Simulation summary

According to DFT-r2SCAN, Zr5Sb4 (space group P63/mcm, No. 193) has a density of 7.82 g/cm³, a cohesive energy of 5.07 eV/atom and a states at Fermi level of 0.70 per eV per atom.
According to DFT-PBE, Rb2GeBr6 (space group Fm-3m, No. 225) has a magnetic moment of 0.00 μB per atom.
At the r2SCAN+rVV10 level, α-Eu2GeS4 shows a formation energy of -1.62 eV per atom.
According to vdW-DF3-opt2, LiBaScSe3 (space group C2/m) has a density of 4.74 g/cm³.